Computed values

Compound & Case & Theory & Remark & C_Q (e²qQ/h) of ⁷¹Ga [MHz] & Quadrupolar asymmetry \\
\hline
non-crystalline InGaZnO$_4$ & Ga atom (neighbours O at 1.89, 1.90, 1.93 and 1.94 Å; H at 1.76 Å; nearest metal Zn at 2.81 Å; 1.76 Å from the defect) at interstitial H (charge -1; as H on metal; nearest metals Ga at 1.8 Å, In at 2.0 Å, Ga at 2.9 Å, In at 2.9 Å and In at 3.0 Å) & LAK on r2SCAN geometries & such values missed their lab check; a learned potential made the glass; usually not the lowest form at this charge & 17.9 & 0.53 \\